Computed values

AgTlS (010) [Pnma], 4.3 Å thick film by LDA (remark: doubtful: it includes the strain energy of another functional's geometry) => γ_surf 0.41 J/m2
Ta₂Nb₂Ru (110) [I4/mmm], 6.8 Å thick film by r2SCAN+rVV10 => γ_surf 2.91 J/m2
Ca3InN3 [Cmcm], (001) surface, 7.5 Å film by vdW-DF-C09 (remark: doubtful: it includes the strain energy of another functional's geometry) => γ_surf 0.90 J/m2
Sc₅AuAl₄ (110) [P4/mmm], 9.5 Å thick film by BEEF-vdW (remark: doubtful: it includes the strain energy of another functional's geometry) => γ_surf 1.35 J/m2
InGa4Sb5 [Imm2], (100) surface, 4.4 Å film by r2SCAN => γ_surf 0.44 J/m2
VNiGa (112̄0) [P6₃/mmc], 8.2 Å thick film by PBEsol => γ_surf 1.98 J/m2
LuVO3 [Pnma], (001) surface, 10.3 Å film by PBEsol => γ_surf 1.59 J/m2
Nb2Co3Cu [Ama2], (110) surface, 8.5 Å film by MACE-MPA-0 (machine-learned potential) => γ_surf 2.38 J/m2
Ge₄S₂SeTe (112̄0) [R3m], 9.8 Å thick film by HSE06 => γ_surf 0.20 J/m2
TaVB₃ (001) [Cmcm], 9.1 Å thick film by r2SCAN+SOC (remark: doubtful: it includes the strain energy of another functional's geometry) => γ_surf 3.24 J/m2
TbCuSb2 [P4/nmm], (100) surface, 8.6 Å film by PBEsol+SOC => γ_surf 0.99 J/m2
Ca2BiS [R-3m], (11-20) surface, 8.0 Å film by HSE06 (remark: doubtful: it includes the strain energy of another functional's geometry) => γ_surf 0.67 J/m2